Calculated properties

At the DFT-HSE06 level, SnSi8C (R3m) shows a calculated band gap of 0.00 eV.
At the SevenNet-l3i5 (machine-learned potential) level, MgLa2 (Cmcm) (-1% biaxial strain in the (001) plane) shows an E_strain of 1.109 meV atom⁻¹ and a direction-averaged in-plane stress σip (positive for tension) of -0.540 GPa.
At the DFT-r2SCAN level, pyrochlore Lu2Ti2O7 (Fd-3m) (at 6 GPa) shows a V/N of 11.1 Å³/atom.
According to DFT-r2SCAN, Mg2Zn3O5 (I4/mmm) has a V/N of 9.6 Å³/atom.
At the DFT-r2SCAN level, Mg2PtAg (Cmmm) shows a V/N of 16.5 Å³/atom.
According to DFT-PBEsol, Cu2Pb3Se2Te3 (R3m) has an enthalpy of formation of -0.19 eV/atom.
According to DFT (LDA), Be4Se3O (P-43m) (+2% uniaxial strain along [110], other dimensions held) has a calculated band gap of 1.41 eV.
At the DFT-r2SCAN level, Mo3N2 (R-3m) shows an enthalpy of formation of -0.42 eV/atom.
At the rSCAN level, VAl2 (P6/mmm) shows an average DOS within approximately ±0.2 eV of the Fermi level of 0.977 states/eV per atom and a Fermi velocity averaged over the Fermi surface of 2.274 10⁵ m/s.
At the DFT-PBEsol level, Mg2Cd2S3Se (P3m1) shows an elastic constant C13 of 41.01 GPa, an elastic constant C33 of 84.33 GPa, an elastic constant C44 of 14.51 GPa, a Poisson's ratio (Voigt–Reuss–Hill average) of 0.366, a longitudinal acoustic velocity (polycrystalline average) of 4.528 km/s and a polycrystalline shear wave velocity of 2.081 km/s.
At the DFT-r2SCAN level, Hf2Te (I4/mmm) shows a V/N of 21.8 Å³/atom.
According to DFT (LDA), Co2AgGa2 (P-3m1) has an enthalpy of formation of 0.01 eV/atom.
According to DFT-PBEsol, AuPd3In2 (Amm2) has an electron-phonon resistivity at 300 K of 9.5 μΩ cm.
According to DFT-r2SCAN, MgCuInSn (P3m1) has a mass per unit volume of 6.073 g cm⁻³, a mean nearest-neighbour (NN) spacing of 2.645 angstrom, an a of 4.412 angstrom, a c-axis length of 5.213 angstrom and a Cu-site bond length averaged over the 8 nearest neighbours of 2.674 angstrom.
At the DFT-PBEsol level, ZrRuC (P-62m) (remark: without LO-TO splitting) shows a highest-frequency Γ mode without LO–TO splitting of 428 cm⁻¹.
According to DFT-HSE06, InGa3P3As (Amm2) has a maximum distance from As to its first-shell neighbors of 2.485 angstrom.